Calculations on MnCo2InN (P4/mmm) with PBEsol+SOC yield a net moment of 0.5 μB per atom.

With DFT-PBEsol, we obtain for HgCr2O4 (I41/amd) (-1% biaxial strain in the (100) plane) a net moment of 0.0 μB per atom.

Calculations on CmSe2 (Fm-3m) with DFT-r2SCAN yield a net moment of 2.1 μB per atom.

Calculations on HfVO4 (P-421m) with LDA+U yield a net moment of 0.2 μB per atom.

Calculations on Pt4NiCu5 (P4/mmm) with vdW-DF-C09 yield a net moment of 0.0 μB per atom.

Calculations on CrBiO3 (Pm-3m) with DFT-PBEsol yield a net moment of 0.0 μB per atom. Measurements on CrBiO3 (C2/c) find a saturation moment per atom of 0.01 μB (in a saturating field, approximate weak net moment of antiferromagnet, below 120 K).

With DFT (LDA), we obtain for CsMnCl3 (Pm-3m) (+3% biaxial strain in the (001) plane, other dimensions held) a net moment of 0.0 μB per atom.

Calculations on IrRhNiAg (Cmm2) with optPBE-vdW yield a net moment of 0.2 μB per atom.